{"compound": "Si2CN4", "space_group": "Aea2", "system": "cadmium atom occupying a silicon lattice site (Cd_Si)", "method": "r²SCAN", "remark": "this charge state isn't settled", "Bader charge of the Cd atom (defect charge +2) [e]": 1.16, "Bader charge of the Cd atom (defect charge -2) [e]": 1.17, "Bader charge of the Cd atom (defect charge -4) [e]": 1.16}